Calculated properties

HF on unterminated Ge(111)-(2×2) adatom/rest-atom surface, coverage 0.60 × 10¹⁴ cm⁻², molecular state by RPBE-D3//r2SCAN+rVV10 (remark: the same calculation in r2SCAN+rVV10 missed its lab check) → Ead (negative values indicate attraction to the surface) -0.26 eV
Ru (0001), bare, tetrakis(dimethylamido)hafnium adsorbed on a full inhibitor layer of butanal (bound by butanal → C4H7O* + ½ H2; 3.8 per nm²), surface cell area 1.57 nm² by optB88-vdW//r2SCAN+rVV10 (remark: not checked against measurements) → E_ads of the molecule (negative = bound) -0.94 eV
crystalline InGaZnO4 (R3m) at a substitutional Ge doping level of 3.1×10²¹/cm³ (Zn-site fraction 25%), crystal with separate Ga and Zn layers, neutral dopants in a periodic supercell, undoped r2SCAN lattice parameters, without SOC by r2SCAN meta-GGA (remark: not checked against measurements) → electron Fermi energy (EF − Ec) from the unperturbed host band structure at the same carrier concentration 2.683 eV, N(EF) of the undoped host with rigid bands filled to the same electron concentration 5.6e+21 per eV per cm³
indium gallium zinc oxide InGaZnO4 (#10), Hf atom occupying an In lattice site adjacent to an O self-interstitial, Ga and Zn ordered in rows, charge +2, spin 1/2, on the In site with 6 O at a mean 2.19 Å, about Cs symmetry, nucleus: Ga with 5 O at 1.86 to 2.22 Å, 2.22 Å from the atom with the most spin by PBEsol on HSE06 geometries → nuclear quadrupole coupling constant (NQCC) of gallium-69 20.2 MHz, net unpaired spin inside the atomic Voronoi polyhedron -0.001 electrons
gaseous Os(OH)3⁺, triplet, cation of: trihydroxoosmium by ωB97X-D3(BJ) → Hirshfeld charge on Os 0.79 e, Hirshfeld group charge of each hydroxido ligand 0.07 e, Hirshfeld spin population on the Os atom 1.61, spin population on each coordinated hydroxide from Hirshfeld analysis 0.13
gas-phase dissociation ReO2Me → ReO2 + CH3 by PBE0-D3(BJ)//ωB97X-D3(BJ) (remark: not checked against measurements) → ΔE_diss(0 K) 3.33 eV
gallium zinc oxide (amorphous, 2 Ga per 1 Zn), Ga atom (bonded to 4 O and 1 H; to 5 O without the defect; 1.83 Å from the defect) at an O vacancy holding two H (charge +2; as one H on metal and a hydroxyl; the missing O was bonded to 3 Ga; nearest metals Ga at 1.6 Å, Ga at 2.0 Å, Ga at 2.3 Å, Zn at 3.1 Å and Ga at 3.2 Å) by r2SCAN meta-GGA (remark: not checked against measurements; a learned potential made the glass; without the cell's charged background, about 0.2 eV higher per unit of positive charge; with the core hole its sign may differ) → Ga 1s binding energy shift in the initial-state approximation, relative to the Ga mean in the pristine film 0.87 eV, change in the atom's initial-state Ga 1s binding energy on introducing the defect 0.57 eV
indium zinc oxide (amorphous, 1 In per 3 Zn), O atom (bonded to 1 In and 3 Zn; 3.01 Å from the defect) at an O vacancy holding two H (charge +2; as one H on metal and a hydroxyl; the missing O was bonded to 2 In and 2 Zn; nearest metals Zn at 1.8 Å, Zn at 2.3 Å, In at 2.5 Å, In at 2.6 Å and Zn at 2.8 Å) by HSE06 on r2SCAN geometries (remark: such values missed their lab check; a learned potential made the glass; the sign means little, as η is near 1) → ¹⁷O quadrupole coupling constant (C_Q) -2.21 MHz
gas-phase reaction SnMe3(OMe) → SnMe3 + OMe by PBE0-D3(BJ) → interatomic distance from tin to the oxygen atom of the leaving ligand in the reactant 1.986 Å, overall Wiberg-Mayer bond order between the leaving ligand and the rest of the complex 0.69, relaxed force constant (1/compliance constant) of the scissile bond 294 N/m, atoms-in-molecules (AIM) charge on the leaving ligand in the reactant -0.68 e, non-ZPE-corrected dissociation energy to fragments in their unrelaxed geometries 348 kJ mol⁻¹
gas-phase dissociative electron attachment e⁻ + SnMe3(NMe2) → SnMe2(NMe2)⁻ + CH3 by PBE0-D3(BJ)//ωB97X-D3(BJ) (remark: not checked against measurements) → thermodynamic energy threshold E_thr at 0 K 1.11 eV
N + Ar system (two neutral atoms in free space), best candidate found for the electronic ground state by scalar-relativistic r2SCAN → energy of the HOMO with the atoms 2.4 Å apart -7.80 eV, energy of the HOMO with the atoms 2.6 Å apart -8.25 eV, energy of the HOMO with the atoms 2.8 Å apart -8.53 eV, energy of the HOMO with the atoms 3 Å apart -8.70 eV
am-Ga2O3, Ga atom (bonded to 5 O; to 4 O without the defect; 2.42 Å from the defect) at interstitial H (charge -1; as a hydroxyl; nearest metals Ga at 2.4 Å, Ga at 2.4 Å, Ga at 2.5 Å, Ga at 2.8 Å and Ga at 3.2 Å) by HSE06 on r2SCAN geometries (remark: such values missed their lab check; a learned potential made the glass; metals trap two of the electrons, and in HSE06 such forms are almost never as stable as charge +1; includes a lasting rearrangement of the glass) → ⁷¹Ga NMR quadrupolar coupling parameter C_Q 23.0 MHz
surface reaction AlH(CH3)2(ads) + CoCl2(ads) → AlH(CH3)2Cl(ads) + CoCl(ads) on Al/Co-terminated CoAl(110) by r2SCAN+rVV10//rev-vdW-DF2 (remark: the same calculation in rev-vdW-DF2 missed its lab check; the energy of spin polarization is rev-vdW-DF2's; the program warned about an electronic state; close to its periodic image, so may depend on the cell's size; may be too high, as its change with spin is borrowed; only an estimate, as no saddle converged; the slab's lower magnetic state isn't used; further bonds break past the saddle) → E_act vs. separately adsorbed reactants 0.29 eV
aqueous [Co(NH3)2(H2O)4]³⁺, octahedral, singlet by B3LYP-D4/C-PCM with 12 explicit outer waters → ⟨r(Co–NH₃)⟩ 1.935 Å, average cobalt–water bond length 1.946 Å, H-bond count with outer waters (solute as donor) 12, number of H-bonds accepted from outer-shell waters 2
dissociative electron attachment to gas-phase HSCH2CH2SH yielding H⁻ and HSCH2CH2S, parent molecule: 1,2-ethanedithiol by r2SCAN-D4//ωB97X-D3(BJ) (remark: not checked against measurements) → thermodynamic energy threshold E_thr at 0 K 2.89 eV
gallium zinc oxide (amorphous, 1 Ga per 1 Zn), Ga atom (bonded to 4 O; 3.00 Å from the defect) at interstitial H (charge -1; as H on metal; nearest metals Zn at 1.6 Å, Zn at 1.9 Å, Ga at 2.2 Å, Ga at 3.0 Å and Ga at 3.1 Å) by r2SCAN meta-GGA (remark: such values missed their lab check; a learned potential made the glass; usually not the lowest form at this charge; the sign means little, as η is near 1) → ⁷¹Ga NMR quadrupolar coupling parameter C_Q 12.9 MHz, η (EFG) 0.92